Computed values

1. OH-terminated amorphous HfO2 (6.7 OH nm⁻²), reaction O-H* + HfCpCl3 → O-Hf(C5H5)Cl2* + HCl (HfCpCl3 = trichloro(cyclopentadienyl)hafnium) at a full inhibitor layer of acetylacetone (enol) (bound by Hacac + OH* → C5H7O2* + H2O; 3.3 per nm²), in-plane cell area 1.19 nm²: r2SCAN+rVV10 (remark: not checked against measurements; a surface atom is drawn up, over an unknown barrier; one patch of a glass that a learned potential made) overall energy change of reaction from isolated reactants to isolated products 1.76 eV
2. NH2-terminated α-cristobalite SiO2(101) (4.9 NH2/nm²), tricarbonyl(trimethylenemethane)ruthenium adsorbed, in-plane cell area 1.63 nm²: transition-state theory on ωB97M-V//r2SCAN+rVV10 (remark: not checked against measurements; the slab has a lower form; the surface is metastable, as it has a lower form) Arrhenius desorption activation energy of the intact molecule at 250 °C 0.48 eV, log10 of the rate coefficient for molecular desorption in s⁻¹ at 150 °C 11.1, log10 of the rate coefficient for molecular desorption in s⁻¹ at 250 °C 12.3, log10 of the rate coefficient for molecular desorption in s⁻¹ at 350 °C 13.0
3. bare TiN(100), reaction [C5H4N]* + Mo(CO)6 → [C5H4N]Mo(CO)5* + CO at a full inhibitor layer of pyridine (bound by pyridine → C5H4N* + ½ H2; 4.5 per nm²), less one molecule per cell,, 1.78 nm² cell, gas at 10 Pa: transition-state theory on rev-vdW-DF2//r2SCAN+rVV10 (remark: not checked against measurements; from a constrained structure, not a true saddle; its electronic state is in doubt; with estimated vibrations) decadic logarithm of the rate coefficient in s⁻¹ for reaction out of the adsorbed state at 250 °C -30.0